crystal, system, functional, remark, stable charge across the gap of Si [e]
a Si dangling bond (backed by three O) with added F near the interface of SiO2 on Si(111), 4.8 Å into the amorphous SiO2 from interface 2, HSE06, one site in one model; shallow levels aren't counted; a lower structure may be missing, 0.00